First-principles data

GGA-PBE predicts that SnGe (P63mc) (at 4.5 GPa) has an enthalpy relative to the zinc-blende phase of 16.98 meV per atom.